Computed values

## LaLuP₂ (lanthanum lutetium phosphide) (#166)
HSE12s results
calculated bandgap: 0.0 eV